Simulation summary

* As2TeSe2 in C2/m: r²SCAN density 5.24 g cm⁻³, decomposition energy ΔE_d (compound minus competing phases) 14 meV atom⁻¹, cohesive energy per atom 2.70 eV atom⁻¹
* tetragonal SrSnO3 in I4/mcm: r²SCAN density 6.38 g cm⁻³, decomposition energy ΔE_d (compound minus competing phases) 7 meV atom⁻¹, cohesive energy per atom 5.19 eV atom⁻¹; vs expt.: SrSnO3 (perovskite, Pnma): density 6.434 g/cm³ (from unit-cell volume)